DFT results

At the RPBE + harmonic transition-state theory on rescaled rev-vdW-DF2 geometries and vibrations level, N out-diffusion at the Si-terminated hex-MoSi2(10-11) surface (5.6 nitrogen adatoms per square nanometer (4 per cell), all left on the surface but the most weakly bound, which reaches its best buried site no deeper than 2.15 Å from its best site 2.15 to 4.3 Å down) (remark: not checked against measurements; the layer reconstructs the surface, and other reconstructions may be lower; a lower route may have been missed) shows a log10 of the rate constant in s⁻¹ (200 °C) of 6.7, a log10 of the rate constant in s⁻¹ (300 °C) of 7.8 and a log10 of the rate constant in s⁻¹ (400 °C) of 8.6. At the LAK with a full core hole on r2SCAN geometries level, an O atom (neighbours Ga at 1.78 Å (which has 4 O), Ga at 1.80 Å (4 O); 3.77 Å from the defect) at an O vacancy (charge 0; the missing O was bonded to 1 In and 2 Ga; nearest metals Ga at 1.4 Å, Ga at 1.5 Å, In at 3.3 Å, In at 3.4 Å and Ga at 3.5 Å) in amorphous In-Ga-Zn-O (In:Ga:Zn = 1:2:1) (broadening width 1 eV, energies corrected to reproduce the experimental peak in ZnO) (remark: such values missed their lab check; a learned potential made the glass; includes a lasting rearrangement of the glass) shows an onset of the O K-edge absorption (where the cross-section reaches 0.25 Mb) of 531.64 eV, a centroid of the O K-edge absorption (over 528 to 548 eV) of 538.57 eV, a peak energy of the O K-edge absorption (1st of 4 peaks) of 534.3 eV, a peak energy of the O K-edge absorption (2nd of 4 peaks) of 537.8 eV, a peak energy of the O K-edge absorption (3rd of 4 peaks) of 544.4 eV and a peak energy of the O K-edge absorption (4th of 4 peaks) of 547.1 eV. According to r2SCAN meta-GGA, substitutional P on the Si site with added H near the Si3N4/Si(001) interface (1.2 Å on the silicon side of interface no. 1) (remark: one site in one model; one charge is only metastable; the same calculation in HSE06 missed its lab check) has a transition level above valence band of Si (+2/0) of -0.04 eV and a transition level above valence band of Si (+1/0) of -0.24 eV. According to rev-vdW-DF2, the surface decomposition Al(CH2CHCH2)* → Al* + CH2CHCH2* on Ni2Al3(10-11) terminated by aluminum (remark: this method puts whole depositions too far uphill) has a reaction energy (each species adsorbed separately) of -0.68 eV. At the harmonic transition-state theory on RPBE//rev-vdW-DF2 level, CH3OH(ads) → CH2OH(ads) + H(ads) on Mo(110) at an I precoverage of 6.2 nm⁻² (slab cell with a surface area of 1.12 nm²) (remark: the reactant is unbound in this method, so this means little) shows a log10 of the forward rate constant in s⁻¹ (200 °C) of -0.5, a log10 of the forward rate constant in s⁻¹ (300 °C) of 1.7 and a log10 of the forward rate constant in s⁻¹ (400 °C) of 3.3. At the finite-field PBEsol level, those unreacted O-H bonds that were held in place (2 per cell) around the step O-H* + TiCl4 → O-TiCl3* + HCl on hydroxylated monoclinic HfO2(-111) with terminal and bridging OH densities of 2.3 and 2.3 nm⁻² respectively (1.3 nm² per periodic cell) (remark: not checked against measurements; each bond is taken as a local mode) shows a summed infrared intensity of their stretches (before the step, field normal to the surface) of 20 km/mol. According to HSE06 on r2SCAN geometries, a Ga atom (bonded to 4 O; 3.69 Å from the defect) at an O vacancy holding one H (charge -1; as H on metal; the missing O was bonded to 2 In and 2 Ga; nearest metals Ga at 1.6 Å, Ga at 1.7 Å, In at 2.5 Å, In at 2.9 Å and In at 3.5 Å) in amorphous In-Ga-Zn-O (In:Ga:Zn = 3:2:1) (remark: such values missed their lab check; a learned potential made the glass; metals trap two of the electrons, and in HSE06 such forms are almost never as stable as charge +1; includes a lasting rearrangement of the glass) has a quadrupole coupling C_Q of ⁷¹Ga of 19.8 MHz. According to B3LYP-D4/C-PCM with 12 explicit outer waters, aqueous-phase [Ce(C2H6O2)(H2O)6]3+ (square antiprismatic, doublet, ligand bound by 2 alcohol OH, protonated at coordinated alcohol O ×2; ligand, in any protonation state: ethylene glycol) has a mean bond length from Ce to the ligand's alcohol OH of 2.623 Å, a mean bond length from Ce to water of 2.556 Å, a number of hydrogen bonds donated to the outer waters of 14 and a number of hydrogen bonds accepted from the outer waters of 3. At the HSE06 on r2SCAN geometries level, heavily doped InGaZnO4 (R3m) in which 1.4×10²¹ arsenic atoms per cm³ replace 11.1% of the indium atoms (ordered uncharged dopants of point symmetry m, crystal with separate gallium and zinc layers, r2SCAN-optimized lattice of the undoped material, spin-orbit effects ignored) (remark: not checked against measurements; another form is close in energy, and other methods may prefer it; the conduction band edge is ill-defined) shows a shift on doping of the lowest level into which the conduction band edge splits of -1.957 eV, a spectral weight of the lowest level into which the conduction band edge splits of 20 %, a shift on doping of the second-lowest level into which the conduction band edge splits of 0.376 eV and a spectral weight of the second-lowest level into which the conduction band edge splits of 78 %. According to HSE06 hybrid DFT, a substitutional technetium impurity at the zirconium site in monoclinic ZrO2 (#14) (spin state with total moment 1 μB for defect charge +2 and 2 μB for defect charge +1) has a mass-weighted displacement ΔQ between the charge states (+2/+1) of 2.14 amu^½ Å and a largest displacement of an atom between the charge states (+2/+1) of 0.13 Å. At the PBEsol on HSE06 geometries level, a substitutional yttrium impurity at the aluminum site neighboring a substitutional zinc impurity at the aluminum site in w-AlN (charge +1, spin 1, about C1 symmetry, nucleus: Y with 5 N at 2.14 to 2.86 Å, part of the defect, 2.18 Å from the atom with the most spin) shows a net spin on the atom (in its Voronoi cell) of 0.040 electrons. At the r2SCAN+rVV10 level, one adsorbed chromium atom at a step with a triangular microfacet (B type) on the (111) surface of palladium (remark: this method missed its lab check on metal adatoms; the adatom is metastable, as it's lower once it enters or rearranges the surface; the slab's magnetism may be an artefact) shows an adsorption energy at the step's foot, from the free atom (negative if bound) of -3.859 eV. According to HSE06 hybrid DFT, a substitutional carbon impurity at the boron site neighboring a substitutional carbon impurity at the boron site in zinc-blende BN (charge -1, spin 1/2, about C1 symmetry, nucleus: B with 4 N at 1.55 to 1.59 Å, 2.61 Å from the atom with the most spin) (remark: this charge is never the stable one) has a quadrupole coupling eQVzz/h of ¹¹B of 0.59 MHz, a field-gradient asymmetry η of 0.22, a net spin on the atom (in its Voronoi cell) of 0.021 electrons, a net s spin on the atom (in its PAW sphere) of 0.005 electrons and a net p spin on the atom (in its PAW sphere) of 0.015 electrons. At the r2SCAN+rVV10 level, the band of the O-H stretch of weakly hydrogen-bonded OH bonded to Si (4 modes per cell) at the reacting site before the step O-MoOCl3* + H → O-MoOCl2* + HCl (earlier: MoOCl4 binds at O-H and loses Cl as HCl) on α-cristobalite SiO2(101) surface with 4.9 single silanol groups per nm² (1.6 nm² per periodic cell) (remark: not checked against measurements) shows an infrared intensity (per cell, field normal to the surface) of 120 km/mol. At the r2SCAN ΔSCF on r2SCAN+rVV10 geometries level, a Cr atom (bonded to 6 C, and to 3 Ru of the surface) of intact adsorbed Cr(CO)6 on pristine ruthenium (0001) substrate (adsorbate coverage of 0.99 per nm²) (remark: not checked against measurements; at best metastable, as a reacted form is lower; less sure for a transition metal in a compound) shows a core-level Cr 2p3/2 binding-energy shift (relative to Cr bonded to 6 C in gaseous Cr(CO)6, after adding the adsorbate-free surface's work function) of -2.32 eV, an initial-state part of the Cr 2p3/2 shift (relative to Cr bonded to 6 C in gaseous Cr(CO)6, after adding the adsorbate-free surface's work function) of 0.28 eV and a final-state (screening) part of the Cr 2p3/2 shift (relative to Cr bonded to 6 C in gaseous Cr(CO)6, after adding the adsorbate-free surface's work function) of -2.60 eV. At the HSE06 ΔSCF on r2SCAN geometries level, an O atom (of a hydroxyl; neighbours Ga at 1.90 Å (which has 5 O), Ga at 2.10 Å (6 O); H at 0.973 Å; 0.97 Å from the defect) at interstitial H (charge +1; as a hydroxyl; nearest metals Ga at 2.3 Å, Ga at 2.6 Å, Ga at 2.7 Å, Ga at 2.7 Å and Ga at 2.9 Å) in a-Ga2O3 (remark: a learned potential made the glass; without the cell's charged background, about 0.2 eV higher per unit of positive charge) shows a core-level O 1s binding-energy shift (relative to its element's mean in the defect-free film) of 1.31 eV.